Computed values

Compound  Space group  Case  Method  Remark  Result
unbroken Si–N bond near the interface of nitrided SiO2 on (110) silicon  -  0.2 Å into the amorphous SiO2 from interface 1, total charge 0, reaction: Si-N + H2 → Si-H + H-N  HSE06 + transition-state theory with a kT/h prefactor  one path at one site in one model; may include a change elsewhere in the stack; not checked against measurements  log10 of the ZPE-corrected forward rate constant in s⁻¹ at 125 °C -0.3; log10 of the ZPE-corrected forward rate constant in s⁻¹ at 400 °C 5.3; common logarithm of the zero-point-corrected back-reaction rate in s⁻¹ at 125 °C -9.5; common logarithm of the zero-point-corrected back-reaction rate in s⁻¹ at 400 °C -0.1
the gas-phase dissociation CoCp(py)⁻ → Co(py) + Cp⁻  -  py: pyridine  ωB97M-V//ωB97X-D3(BJ)  not checked against measurements; spin-contaminated  dissociation energy at 0 K 2.39 eV
the reaction Co(CO)2(NO)* → Co(CO)2* + NO* on Co(0001)  -  -  harmonic transition-state theory on RPBE//rev-vdW-DF2  -  base-10 logarithm of the per-site reverse rate constant in s⁻¹ at 300 °C and unit coverages 9.0
AlNTi<sub>2</sub>  P6<sub>3</sub>/mmc, hexagonal  potassium substitutional on titanium  RPBE on r2SCAN geometries  not checked against measurements  heat of solution of potassium (references: bulk K and bulk Ti) 5.89 eV
interstitially dissolved hydrogen just under the stepped (211) face of rhodium  -  most stable subsurface site within 2.15 Å of the surface, 1.4 H per nm²  r2SCAN+rVV10 on rescaled rev-vdW-DF2 geometries  the same calculation in rev-vdW-DF2 missed its lab check on pure metals; the slab may have a lower magnetic state  E_abs(H) vs. ½ H2(g) (exothermic if < 0) 0.15 eV; relative energy (on-surface hydrogen taken as zero) 0.85 eV
Pca2₁ HfO2 with 6.25% Er on cation sites, compensated by vacancies on 1.56% of O sites  -  Hf30Er2O63 SQS (one configuration), (001) film strained biaxially by -2%, collective polarization reversal, anions crossing the cation planes, Pbcm-mediated  DFT-r2SCAN  the same calculation in r2SCAN+rVV10 missed its lab check; real films switch at far lower fields  intrinsic switching field from the maximum slope of the energy path, forward 21.7 MV/cm; intrinsic coercive field from max. dE/dP along the path, backward switching 21.8 MV/cm
dissociation of Al(acac)I2* into Al(acac)I* and I* on Al/Ir-terminated IrAl(110)  -  acac: acetylacetonate  optB88-vdW//rev-vdW-DF2  this method puts whole depositions too far uphill  ΔE_rxn (species adsorbed separately) -0.70 eV
interstitial H near the interface of amorphous Al2O3 on ZnO(11-20)  -  1.9 Å into the amorphous Al2O3 from interface 1, bonded to 1 O at charge +1, bonded to 1 Al at charge -1  DFT-HSE06  one site in one model; shallow levels aren't counted  stable charge state across the ZnO band gap 1 e
reaction CO2* → CO* + O* on Si-terminated Mo3Si(110) precovered with 3.0 CO per nm²  -  in-plane cell area 1.35 nm²  optB88-vdW//rev-vdW-DF2  the same calculation in rev-vdW-DF2 missed its lab check on clean surfaces' barriers; any barrier to entering the layer is left out  TS energy vs. gas-phase reactant -0.13 eV
a free-standing (111) film of 5 cation layers cut from polar orthorhombic (Pca21) Hf0.5Zr0.5O2  -  polar axis c, Hf and Zr in alternate planes, with 4 × (O replaced by 2 F) on each face per 45 Å² cell  r2SCAN+rVV10  not checked against measurements  vacuum level offset ΔE_vac (positive polar face minus negative polar face) -0.50 eV; IE shift vs. bare film (from bulk Ev, avg. of both faces) 1.48 eV
wurtzite AlN  P63mc  Ca_Al–Y_Al, charge +1, spin 1, about Cs symmetry, nucleus: Ca with 5 N at 2.19 to 2.69 Å, part of the defect, 2.21 Å from the atom with the most spin  DFT-HSE06  the isotropic part lacks core polarization  ⁴³Ca Fermi contact coupling -23.1 MHz; anisotropic ⁴³Ca hyperfine constant b (A∥ = a + 2b) -3.99 MHz
Ti–N bond scission by HCl(aq) in the Ti(OH)3-NHTi(OH)3 cluster model of an oxidized Ti nitride surface  -  3 more waters included explicitly, 1 mol dm⁻³ etchant with its components already associated, metal first takes up the new ligand  ωB97M-V/SMD//B3LYP-D4  this method missed its lab check; includes the metal's uptake of water; the metal may hold too few waters; forms with a further bridge, which can be much lower, were left out  Gibbs free energy of the reactant complex relative to the separated reactants at 25 °C -67.3 kJ mol⁻¹; ΔG of the intermediate vs. separated reactants (bond intact, new ligand other than H2O on the metal, 25 °C) -64.4 kJ mol⁻¹; relative Gibbs energy of the post-reaction complex (25 °C, separated reactants as zero) -117.8 kJ mol⁻¹
TiN(001)/m-HfO2(010)/TiN(001) stack with 7.5 extra O atoms per nm²  -  added O atom (bonded to 4 Ti at 1.98 to 2.27 Å; 0.3 Å into the electrode from the electrode's outer plane) at interstitial O (0.3 Å into the electrode from the electrode's outer plane) in a stack  LAK ΔSCF on r2SCAN geometries  atoms' shifts narrowly missed their lab check; one small model of the interface; includes a wider rearrangement of the stack; atoms move off their sites; the shift's zero is unsure by a few tenths of an eV; includes this model's interface dipole  O 1s XPS chemical shift relative to the average binding energy 3–5.5 Å from the metal electrode in defect-free monoclinic HfO2(010) -0.25 eV
TaN  P-6m2  Hf migration by the vacancy mechanism, on Ta's site, paired with a vacancy of Ta  DFT-r2SCAN  this method missed its lab check  diffusion activation energy at constant vacancy concentration 3.58 eV
clean (-111)-oriented monoclinic ZrO2 surface  -  surface O atom (bonded to 2 Zr, and to W of the adsorbate; 0.2 Å above the adsorbate-free surface's top heavy atom) beside reacted WCl6 (split into Cl5W (on O and Zr) and Cl (on Zr)), at a coverage of 0.75/nm²  r2SCAN on r2SCAN+rVV10 geometries  other products may be lower  ground-state q_Bader(O) -1.04 e
diamond (C)  -  Al_C–N_C, charge -1, spin 1/2, about Cs symmetry, nucleus: C with 4 C at 1.53 to 1.55 Å, 2.35 Å from the atom with the most spin, mean of 2 alike  DFT-HSE06  -  ¹³C hyperfine tensor eigenvalue with the smallest absolute value 36.9 MHz; intermediate-magnitude principal value of the ¹³C hyperfine tensor 37.1 MHz; principal ¹³C hyperfine coupling constant of largest magnitude 46.0 MHz; core spin-polarisation contribution to the ¹³C Fermi contact term -2.07 MHz
sliding vdW homobilayer of GaS (0° twist, initial stacking AbbA BccB, final stacking AbbA CaaC)  -  biaxial strain ε = +2%, site order: bottom to top, uppercase = anion  r2SCAN+rVV10  not checked against measurements  a (fixed at the monolayer value for the given strain) 3.648 angstrom; change in the electrostatic potential step (top vacuum minus bottom vacuum) 9.5 mV; switchable out-of-plane polarization P_2D (half the absolute change in dipole per area) 0.042 pC/m; interlayer binding energy Eb 15.04 meV/Å^2; barrier height along the sliding path 14.95 meV per unit cell; activation energy per unit area for layer sliding 1.297 meV/Å^2
8-formula-unit SrTiO3 perovskite supercell with 2 Ba substituted for Sr and 2 Hf for Ti  -  monoclinic Cc, single special quasirandom structure at zero stress, pseudocubic axes a ≤ b ≤ c  DFT-PBEsol  not checked against measurements; omits the quantum motion that keeps real SrTiO3 non-polar; includes local shifts around the defects  mean Ti polar displacement along the a axis 0.064 angstrom; mean Ti polar displacement ⟨ub⟩ 0.064 angstrom; average polar displacement of Ti along c 0.137 angstrom
gaseous SiH3(NHMe)  -  name: (methylamino)silane  binary-encounter-Bethe (BEB) theory on G0W0 levels//ωB97X-D3(BJ)  not checked against measurements  electron-impact ionisation rate coefficient for Maxwellian electrons at kT = 2 eV 2.4e-16 m³/s; electron-impact ionisation rate coefficient for Maxwellian electrons at kT = 3 eV 2e-15 m³/s; electron-impact ionisation rate coefficient for Maxwellian electrons at kT = 5 eV 1.3e-14 m³/s; electron-impact ionisation rate coefficient for Maxwellian electrons at kT = 10 eV 7.1e-14 m³/s
H/Ge(001)-(2×1)  -  reaction Si2H6(g) + H* → SiH3* + SiH4(g) (exchange with a surface group; the molecule's Si atom gives one of its own H atoms to the leaving group, and takes the surface's) at a surface Sn atom next to Ge, A = 2.56 nm² per surface cell  transition-state theory on ωB97M-V//r2SCAN+rVV10 with a CCSD(T) cluster correction  not checked against measurements  decadic logarithm of the rate per available site in 1/s, from the gas phase over the barrier, at 1 Torr and 300 °C -11.5; decadic logarithm of the rate per available site in 1/s, from the gas phase over the barrier, at 1 Torr and 400 °C -9.4; decadic logarithm of the rate per available site in 1/s, from the gas phase over the barrier, at 1 Torr and 500 °C -7.8; log10(k/s⁻¹) from the adsorbed state at 300 °C -4.5; log10(k/s⁻¹) from the adsorbed state at 400 °C -1.9; log10(k/s⁻¹) from the adsorbed state at 500 °C 0.0
Ga2O3  R-3c  corundum structure, (0001)[1-100] shear, all other stress components relaxed  DFT-r2SCAN  -  modulus of rigidity at low strain 86 GPa
short-circuited Ru(0001)/HfO2(111)/Ru(0001) capacitor with a polar Pca2_1 film  -  6 cation planes thick, hcp Ru strained to fit the film, abrupt single-domain model, polarization counted from cubic fluorite, with 1/2 O removed and 1/2 N added for each outermost cation at its top interface, polarized toward the top interface  LDA on r2SCAN+rVV10 geometries  not checked against measurements; includes any change in the interface's reconstruction  energy change from the stoichiometric interface (relative to O2 and N2 at 0 K, uncorrected) 1.83 eV per O replaced
BaTiO3 perovskite (2 Er_Ti + 1 O vacancy per 8 f.u.)  -  most stable configuration found, fully relaxed, P1 symmetry, pseudocubic a ≤ b ≤ c  PBEsol on r2SCAN+rVV10 geometries  not checked against measurements  average Born effective charge of Ba along the a axis 2.72 e; avg. Ba Born effective charge (BEC, bb component) 2.73 e; mean Born effective charge Z*cc of Ba 2.85 e; average Born effective charge of Er along the a axis 4.70 e; avg. Er Born effective charge (BEC, bb component) 4.72 e; mean Born effective charge Z*cc of Er 4.91 e
AuAl2  Fm-3m  vacancy-mediated migration of Zr, substituting for Al, as a complex with a vacant Al site  optB86b-vdW on r2SCAN geometries  not checked against measurements; activation energies built on it missed their lab check  migration barrier in all three dimensions 0.88 eV; maximum saddle-point energy of the dopant-moving jumps, with the lowest dopant–vacancy pair as zero 0.59 eV
wurtzite AlN with Ti on 2.08% of the cation sites and C on 2.08% of the anion sites  -  stress-free, one quasi-random Al47TiCN47 cell  HSE06 on r2SCAN+rVV10 geometries  this method missed its lab check  theoretical bandgap (counting any defect levels) 5.0 eV
hafnon (HfSiO4)  -  Fe_Hf center, charge -2, spin 2, about D2d symmetry, nucleus: Si with 4 O at 1.60 to 1.64 Å, 3.6 Å from the atom with the most spin, mean of 4 alike  r2SCAN on HSE06 geometries  -  local spin population from Voronoi analysis 0.003 electrons
the reaction Hf(NH2)I3* → Hf(NH2)I2* + I* on Hf/N-terminated HfN(100)  -  -  r2SCAN+rVV10//rev-vdW-DF2  this method puts whole depositions too far uphill  ΔE_rxn (species adsorbed separately) 0.44 eV
InGaZnO4 in a low-density amorphous state at 5.24 g/cm³  -  In atom (bonded to 5 O; 3.12 Å from the defect) at an O vacancy with one H 2.8 Å away (charge -1; as H on metal; the missing O was bonded to 2 Ga and 2 Zn; the metals nearest to the vacant site are Ga at 1.5 Å, Ga at 1.6 Å, Zn at 2.5 Å, Zn at 2.8 Å and Ga at 3.6 Å)  DFT-r2SCAN  such values missed their lab check, which had only other elements; a learned potential made the glass; metals trap two of the electrons, and in HSE06 such forms are almost never as stable as charge +1  indium-115 quadrupolar coupling C_Q -205 MHz; EFG asymmetry parameter η 0.38
zincblende CdTe  F-43m  Na_i center  HSE06 + a hydrogenic model with r2SCAN's band mass  a lower state may be missing; spin-orbit coupling matters here, and is left out; this method missed its lab check  (0/+) charge transition level above the VBM 1.56 eV; (0/+) charge transition level below the CBM 0.01 eV
α-cristobalite SiO2(101) with 4.9 single silanols per nm²  -  reaction O-SiHMe2* + H2O → O-SiMe2(OH)* + H2 (co-reactant's ligand exchange; following O-H* + SiH2Me2 → O-SiHMe2* + H2; the grafted Si is bonded to one O of the surface), 1.63 nm² cell  transition-state theory on HSE06-D3(BJ)//r2SCAN+rVV10 with a ωB97M-V cluster correction  r2SCAN+rVV10 missed its lab check on barriers  log10(k/s⁻¹) from the adsorbed state at 300 °C -3.5; log10(k/s⁻¹) from the adsorbed state at 400 °C -1.5
CoSi2  Fm-3m  fluorite-type structure, in tension along [211], other stresses relaxed  DFT-r2SCAN  past the first instability in r2SCAN  tensile Cauchy stress σ at a strain of 10% 16.0 GPa; tensile Cauchy stress σ at a strain of 11.2% 17.1 GPa; tensile Cauchy stress σ at a strain of 11.9% 17.4 GPa; tensile Cauchy stress σ at a strain of 12.5% 17.6 GPa; tensile Cauchy stress σ at a strain of 13.8% 19.9 GPa; tensile Cauchy stress σ at a strain of 15% 22.3 GPa
hydroxylated α-Al2O3(0001), with 15.3 bridging OH per nm²  -  O atom (in C2H6AlO; bonded to C and Al; accepting an H bond from O) of the adsorbed product of the step O-AlMe2* + H2O2 → O-AlMe(OMe)* + H2O (earlier: AlMe3 monomer binds at O-H and loses Me as CH4), coverage 0.73 per nm²  PBEsol ΔSCF on r2SCAN+rVV10 geometries  its lab check passed, but had no case like this; the product may have lower forms  binding energy Eb of the oxygen 1s level with respect to the vacuum level of the surface without adsorbates (calibrated to one measured line) 535.57 eV; XPS chemical shift of O 1s from the substrate component 1.23 eV